| crystal | symmetry | system | functional | room-temperature resistivity [μΩ cm] | lab value |
|---|---|---|---|---|---|
| rock-salt zirconium mononitride | - | at p = 8 GPa | r2SCAN | 12.8 | ZrN (cubic (A1), Fm-3m) at ambient pressure: resistivity = 13.6 μΩ cm |
| ε-tantalum mononitride | P-62m | at p = 3 GPa | PBEsol | 10.3 | TaN (ε, P-62m) at ambient pressure: resistivity = 128 μΩ cm |